Computed values

- (010) Mo1 Nb2 Ta1 W2 surface (Amm2), 4.5 Å thick layer: r2SCAN+SOC work function φ 4.56 eV